Calculated properties

At the DFT-r2SCAN level, tin-doped ZrO2, monoclinic P21/c polymorph, 3.12% cation-site doping (zero pressure, one Zr31SnO64 SQS) (remark: not checked against measurements) shows a shortest edge of the pseudocubic cell of 5.153 Å, a middle edge of the pseudocubic cell of 5.218 Å and a longest edge of the pseudocubic cell of 5.336 Å.

At the DFT-PBEsol level, P42/nmc tetragonal HfO2 containing 12.5% scandium and 12.5% niobium on the metal sites (zero pressure, one Hf24Sc4Nb4O64 SQS) (remark: not checked against measurements) shows a shortest edge of the pseudocubic cell of 5.039 Å, a middle edge of the pseudocubic cell of 5.043 Å and a longest edge of the pseudocubic cell of 5.175 Å.

According to r²SCAN+rVV10, P21/c HfO2 (polar-phase (111) in-plane lattice, ε∥ = +2%, this phase in its lowest-energy epitaxial orientation) (remark: not checked against measurements) has a shortest edge of the pseudocubic cell of 4.931 Å, a middle edge of the pseudocubic cell of 5.094 Å and a longest edge of the pseudocubic cell of 5.301 Å.

At the DFT (LDA) level, P21/c ZrO2 (polar-phase (001) in-plane lattice, ε∥ = -2%, this phase in its lowest-energy epitaxial orientation) (remark: not checked against measurements) shows a shortest edge of the pseudocubic cell of 4.916 Å, a middle edge of the pseudocubic cell of 5.109 Å and a longest edge of the pseudocubic cell of 5.320 Å.

According to r²SCAN+rVV10, monoclinic P21/c Hf0.5Zr0.5O2 co-doped with Sc (12.5%) and Ta (12.5%) on the cation sublattice (zero pressure, one Hf12Zr12Sc4Ta4O64 SQS) (remark: not checked against measurements) has a shortest edge of the pseudocubic cell of 5.081 Å, a middle edge of the pseudocubic cell of 5.181 Å and a longest edge of the pseudocubic cell of 5.248 Å.

According to DFT-r2SCAN, the P21/c monoclinic phase of ZrO2 with In dopants at 6.25% of cation sites and charge-neutralizing O vacancies at 1.56% of sites (zero pressure, one Zr30In2O63 SQS) (remark: not checked against measurements) has a shortest edge of the pseudocubic cell of 5.164 Å, a middle edge of the pseudocubic cell of 5.221 Å and a longest edge of the pseudocubic cell of 5.339 Å.

According to DFT-HSE06, the tetragonal P42/nmc phase of Hf0.5Zr0.5O2 with Y (6.25% of cation sites) and Gd (6.25% of cation sites), charge-balanced by vacancies on 3.12% of the O sublattice (zero pressure, one Hf14Zr14Y2Gd2O62 SQS) (remark: not checked against measurements; the tetragonal cell is distorted, and is tetragonal only on average; nearer to cubic than to tetragonal) has a shortest edge of the pseudocubic cell of 5.124 Å, a middle edge of the pseudocubic cell of 5.135 Å and a longest edge of the pseudocubic cell of 5.137 Å.

At the DFT-PBEsol level, polar orthorhombic (Pca21) HfO2 with Si on 6.25% of the cation sites (epitaxial constraint: polar phase (111), biaxial strain -1%, orientation of lowest energy for this phase, 1 SQS, Hf30Si2O64) (remark: not checked against measurements) shows a shortest edge of the pseudocubic cell of 4.967 Å, a middle edge of the pseudocubic cell of 5.004 Å and a longest edge of the pseudocubic cell of 5.260 Å.

At the r²SCAN+rVV10 level, the tetragonal (P42/nmc) phase of Hf0.5Zr0.5O2 doped with Y on 6.25% of cation sites, with 1.56% of the O sites vacant for charge compensation (epitaxial constraint: polar phase (111), biaxial strain -1%, orientation of lowest energy for this phase, 1 SQS, Hf15Zr15Y2O63) (remark: not checked against measurements) shows a shortest edge of the pseudocubic cell of 5.089 Å, a middle edge of the pseudocubic cell of 5.093 Å and a longest edge of the pseudocubic cell of 5.163 Å.

According to DFT-PBEsol, monoclinic (P21/c) Hf0.5Zr0.5O2 with Ni on 6.25% of the cation sites and compensating vacancies on 3.12% of the O sites (stress-free, one quasi-random Hf15Zr15Ni2O62 cell) (remark: not checked against measurements) has a shortest edge of the pseudocubic cell of 5.116 Å, a middle edge of the pseudocubic cell of 5.169 Å and a longest edge of the pseudocubic cell of 5.284 Å.

According to DFT-PBEsol, monoclinic (P21/c) Hf0.5Zr0.5O2 with Mg on 3.12% of the cation sites and compensating vacancies on 1.56% of the O sites (clamped to the polar phase's (001) plane at -1% biaxial strain, in its own lowest orientation, one quasi-random Zr16Hf15MgO63 cell) (remark: not checked against measurements) has a shortest edge of the pseudocubic cell of 4.983 Å, a middle edge of the pseudocubic cell of 5.181 Å and a longest edge of the pseudocubic cell of 5.319 Å.

According to r²SCAN+rVV10, the tetragonal (P42/nmc) phase of Hf0.75Zr0.25O2 doped with Al on 12.5% of cation sites, with 3.12% of the O sites vacant for charge compensation (zero pressure, one Hf21Zr7Al4O62 SQS) (remark: not checked against measurements; the tetragonal cell is distorted, and is tetragonal only on average) has a shortest edge of the pseudocubic cell of 5.036 Å, a middle edge of the pseudocubic cell of 5.043 Å and a longest edge of the pseudocubic cell of 5.165 Å.

At the DFT-r2SCAN level, antipolar orthorhombic (Pbca) ZrO2 with Gd on 6.25% of the cation sites, Ga on 6.25% of the cation sites and compensating vacancies on 3.12% of the O sites (stress-free, one quasi-random Zr28Gd2Ga2O62 cell) (remark: not checked against measurements) shows a shortest edge of the pseudocubic cell of 5.079 Å, a middle edge of the pseudocubic cell of 5.130 Å and a longest edge of the pseudocubic cell of 5.226 Å.

According to DFT-r2SCAN, Gd:ZrO2 in the antipolar Pbca phase, 6.25 cation% Gd, with compensating V_O on 1.56% of O sites (epitaxial constraint: polar phase (001), biaxial strain -3%, orientation of lowest energy for this phase, 1 SQS, Zr30Gd2O63) (remark: not checked against measurements) has a shortest edge of the pseudocubic cell of 4.946 Å, a middle edge of the pseudocubic cell of 5.133 Å and a longest edge of the pseudocubic cell of 5.337 Å.

At the DFT (LDA) level, orthorhombic antipolar Hf0.5Zr0.5O2 (space group No. 61, Pbca) containing cerium on 6.25% of its cation sites (epitaxial constraint: polar phase (111), biaxial strain +3%, orientation of lowest energy for this phase, 1 SQS, Hf15Zr15Ce2O64) (remark: not checked against measurements) shows a shortest edge of the pseudocubic cell of 5.077 Å, a middle edge of the pseudocubic cell of 5.094 Å and a longest edge of the pseudocubic cell of 5.267 Å.

According to DFT-r2SCAN, tetragonal (P42/nmc) HfO2 with Ce on 12.5% of the cation sites, with the dopants filling adjacent cation planes in turn, normal to the polar phase's b axis (stress-free, Hf28Ce4O64 cell) (remark: not checked against measurements; the tetragonal cell is distorted, and is tetragonal only on average; the atoms moved further after the cell was relaxed, which leaves some stress) has a shortest edge of the pseudocubic cell of 5.109 Å, a middle edge of the pseudocubic cell of 5.114 Å and a longest edge of the pseudocubic cell of 5.237 Å.